Ni3Sb (P6_3/mmc, no. 194) | hybrid DFT (HSE06) | electronic DOS in a window of about ±0.2 eV centered on the Fermi energy: 0.506 states/eV per atom